First-principles data

Task: estimate the v2-sregTM result for Co3Cu2Al8 [Cmmm].
Answer: calculated energy band gap 0.00 eV

Q: What does HSE06 give for the (110) face of TiVWMn [F4̄3m] (4.2 Å thick)?
A: The DOS near EF (about ±0.2 eV) is 0.768 states/eV per atom.

Q: What does HSE06 give for the (010) surface of Ga5NPAs3 [Cm] (3.8 Å film)?
A: The calculated smallest direct gap is 2.825 eV.

Task: estimate the PBEsol result for cobalt-site germanium in L21 TaCo₂Al (1 out of 16).
Answer: DOS near EF (about ±0.4 eV) 0.618 states/eV per atom, near-EF spin polarization -20.09 %, total spin magnetic moment of the cell 13.78 μ_B and maximum spin magnetic moment on a single atom 1.021 μ_B

Q: What does HSE06 give for Nb substituting for Hf in VHf2TaC4 [R-3m] (1 in 8)?
A: The DOS near EF (about ±0.4 eV) is 0.266 states/eV per atom.

Task: estimate the r²SCAN result for a slab model of the (110) surface of Cs₂Rh₂NiS₄ (film thickness ~8 Å, plane indexed on the ordered lattice).
Answer: electron work function 3.64 eV

Task: estimate the r²SCAN result for Be₃HgTe₃S [R3m].
Answer: ΔHf -0.42 eV atom⁻¹

Task: estimate the PBEsol result for the (112̄0) face of Ru₃Co₂Ni [P3m1] (3.9 Å thick).
Answer: DOS near EF (about ±0.2 eV) 1.339 states/eV per atom, near-EF spin polarization -23.48 % and maximum spin magnetic moment on a single atom 1.940 μ_B

Task: estimate the r²SCAN result for As substituting for O (4-fold site) in MgCu2O3 [Pmmn] (1 in 24).
Answer: lattice constant a 4.173 Å, unit-cell parameter b 9.353 Å, lattice parameter c 3.172 Å, mean distance between the dopant and its 4 nearest neighbours 2.322 Å and volumetric strain based on volume per atom 3.611 %

Task: estimate the HISS result for a slab model of the (100) surface of Ti₂Pt (thickness ≈ 8 Å).
Answer: DOS near EF (about ±0.2 eV) 0.642 states/eV per atom

Task: estimate the PBEsol result for Ni₅InSn₂ [Cmmm].
Answer: DOS near EF (about ±0.4 eV) 0.609 states/eV per atom and alloy formation enthalpy from the Cmmm parent compounds Ni₅In₃ and Ni₅Sn₃ -4.250 meV/atom

Task: estimate the MACE-MPA-0 (machine-learned potential) result for aluminum-site cadmium in U₃Fe₂NiAl₃ [P6̄2m] (1 out of 9).
Answer: energy of substitution 1.05 eV

Task: estimate the r²SCAN+D3(BJ)-ATM result for the neutral rhodium self-interstitial in SrRh₂P₂ [P3₂21] (simulation box of 30 atoms).
Answer: calculated HOMO-LUMO gap 0.000 eV

Q: What does HSE06 give for the (100) surface of Mg2CdZnSe4 [I-42m] (11.8 Å film)?
A: The calculated energy band gap is 1.53 eV.

Task: estimate the PET-OMat-S+D3(BJ) (machine-learned potential) result for the (010) face of Li₂TiO₃ [C2/c] (8.6 Å thick).
Answer: surface energy per unit area 2.47 J m-2

Q: What does HSE06 give for the (112̄0) face of BeZn₂SeTe₂ [P3m1] (8.2 Å thick)?
A: The mean nearest-neighbour (NN) spacing is 2.398 Å, the separation of the film's two opposite outermost atomic planes is 7.030 Å and the shortest interatomic distance is 2.136 Å.

Task: estimate the r²SCAN+rVV10 result for palladium-site lithium in Zr₂PdAu₃ [P4mm] (1 out of 4).
Answer: DOS near EF (about ±0.4 eV) 0.411 states/eV per atom

Task: estimate the SOGGA result for a neutral Zr-on-Ni antisite in ZrNi2Cu [I4/mmm] (32-atom cell, from the pure elements) (remark: doubtful: it includes the strain energy of another functional's geometry).
Answer: E_f 1.70 eV

Q: What does PBEsol give for a neutral oxygen vacancy defect in cubic double perovskite Ba₂UZnO₆ (simulation box of 40 atoms)?
A: The average outward breathing displacement of the defect's nearest neighbours is 0.040 Å and the maximum host-atom displacement is 0.135 Å.

Q: What does PBEsol give for SrIrRhO₆ [P312]?
A: The net spin moment is 0.20 Bohr magnetons per atom.

Q: What does r²SCAN give for CrZrTaC₃ [Imm2]?
A: The DOS near EF (about ±0.4 eV) is 0.280 states/eV per atom, the near-EF spin polarization is 36.49 % and the maximum spin magnetic moment on a single atom is 2.477 μ_B.

Q: What does PBEsol give for the (001) face of CaTiF₆ [Fm3̄m] (4.1 Å thick)?
A: The conduction band minimum below the vacuum level is 4.37 eV.

Task: estimate the vdW-DF2 result for yttrium-site chromium in YNiO₃ [Pnma] (1 out of 8).
Answer: total spin magnetic moment of the cell 10.62 μ_B and maximum spin magnetic moment on a single atom 2.700 μ_B

Q: What does mBEEF give for the (001) face of U₂RhC₂ [I4/mmm] (12.3 Å thick)?
A: The DOS near EF (about ±0.2 eV) is 1.452 states/eV per atom, the near-EF spin polarization is 82.87 % and the maximum spin magnetic moment on a single atom is 1.653 μ_B.

Q: What does r²SCAN+rVV10 give for Ge₃As₂P [C2/m] (remark: doubtful: it includes the strain energy of another functional's geometry)?
A: The ΔHf is -0.04 eV atom⁻¹.

Q: What does HISS+SOC give for a slab model of the (100) surface of NbNiAs (roughly 9 Å in thickness, outermost As sites occupied by Ge)?
A: The calculated energy band gap is 0.00 eV.

Q: What does HSE06+D3(BJ) give for carbon-site arsenic in Y₂CBr₂ [R3̄m] (1 out of 7)?
A: The calculated width of the largest electronic gap close to EF is 1.486 eV and the calculated HOMO-LUMO gap is 0.000 eV.

Task: estimate the LDA result for the (010) surface of MgSn2Sb2 [Cmc21] (8.6 Å film).
Answer: calculated smallest direct gap 0.176 eV

Task: estimate the r²SCAN result for Cu₂C₂N₂SeS [Cm].
Answer: hole eff. mass (directional harmonic avg.) 0.681 mₑ and alloy formation enthalpy from the P63mc parent compounds CuCNS and CuCNSe 1.793 meV/atom

Q: What does r²SCAN give for As substituting for O in delafossite ScCuO2 [R-3m] (7.14% As)?
A: The total spin magnetic moment of the cell is 1 μ_B and the maximum spin magnetic moment on a single atom is 0.253 μ_B.

Q: What does HLE17 give for phosphorus-site sulfur (site 2 of 2) in CsP₂H₃O₆ [P1̄] (1 out of 4)?
A: The total spin magnetic moment of the cell is 1 μ_B and the maximum spin magnetic moment on a single atom is 0.186 μ_B.

Q: What does r²SCAN+D3(BJ) give for HfZr2Se3S3 [Cm]?
A: The hole eff. mass (directional harmonic avg.) is 0.310 mₑ.